DFT results

Crystal	Space group	Case	Method	Remark	Result
Zn₃Mn₂Zr	No. 123	-	TM	not the ground state	net moment 1.05 μB/atom
Ga₂STe₂	No. 44	(100)-plane biaxial strain: -0.75%	PET-OMAD-S+D3(BJ) (machine-learned potential)	-	energy relative to the unstrained cell 0.872 meV/atom; mean in-plane stress, positive in tension -0.724 GPa
VMnKF₆	No. 149	(0001) plane strained biaxially by -3%, remaining dimensions unchanged	r2SCAN meta-GGA	-	net moment 0.78 μB/atom
Sn₂Pb₂SeS₃	No. 65	uniaxial strain ε = +0.5% along [001]	r2SCAN meta-GGA	-	lattice constant a 8.383 Å; lattice constant b 11.91 Å; lattice constant c 4.223 Å; density 6.515 g/cm³; mean distance to the nearest neighbour 2.955 Å; shortest distance from Se to its first shell of neighbours 3.010 Å
RuNi5	Amm2	+1.2% biaxial strain in the (010) plane	r2SCAN meta-GGA	doubtful	energy relative to the unstrained cell 3.759 meV/atom; mean in-plane stress, positive in tension 4.624 GPa
Ni₉Pd₂Co	No. 123	-	DFT (PBEsol)	-	volume 11.1 Å³/atom
Al₄GaB₃Sb₈	No. 8	-	r2SCAN meta-GGA	-	density 4.901 g/cm³; mean distance to the nearest neighbour 2.435 Å; lattice constant a 14.43 Å; lattice constant b 8.263 Å; lattice constant c 7.125 Å; β of the conventional cell 109.2 °
PtHgF6	R-3	-	AM05	doubtful: it includes the strain energy of another functional's geometry	energy of formation -1.31 eV/atom
C₁₀H₈BrN₃O₂	No. 11	-	HSE06+D3(BJ)	doubtful	mean electron mass 8.05 m_e
Ru₄NbTa	No. 164	-	PET-OMat-S (machine-learned potential)	-	lowest optical phonon at the zone centre (negative if imaginary) -66.86 cm⁻¹
C₁₄H₂₄Si₂	No. 12	external pressure of 1.5 GPa	r2SCAN+D3(BJ)	doubtful	mean electron mass 1.89 m_e
Ga₆N₂P₃As	No. 156	shear strain of +1.5% between the [1-100] and [0001] directions	MN15	-	calculated smallest direct gap 1.319 eV